First-principles data

* tetragonal KCdSb (space group #129), +3% biaxial strain in (001), no Poisson relaxation: WC theoretical energy gap 0.0 eV
* monoclinic ZrGe₃Si₂N₈ (space group #6): GGA-PBEsol (remark: doubtful) direction-averaged hole mass m_h (harmonic mean) 1.602 m_0
* hexagonal-diamond Ge (space group P63/mmc), +2.4% uniaxial strain along [11-20], other dimensions held: GGA-PBEsol strain energy E_s 5.045 meV/atom, σ (uniaxial, tension positive) 2.941 GPa
* orthorhombic ScB₃Sb₄ (space group #44), under 3 GPa pressure: r²SCAN+rVV10 average DOS within approximately ±0.2 eV of the Fermi level 0.484 states/eV per atom
* tetragonal ordered In₀.₅Al₀.₅Sb (space group #115): GGA-PBE elastic Debye temperature θ_D 230.5 K
* rhombohedral ordered InP₀.₂As₀.₈ (space group #160), +3.38% shear, axes [112̄0] and [11̄00]: GFN1-xTB (tight binding) strain energy E_s 1.691 meV/atom, shear stress component 0.587 GPa
* beta′-AgZn (space group Pm-3m), -0.75% biaxial strain in the (001) plane: r²SCAN ρ 9.302 g/cc, average nearest-neighbor distance 2.719 Å, shortest Ag–X distance (X in the first shell) 2.719 Å, largest Ag–ligand distance in the first coordination shell 2.719 Å, strain along the (001) plane normal 0.978 %
* RhAl4 (space group R-3m): MACE-MPA-0 (machine-learned potential) bulk modulus B_0 93 GPa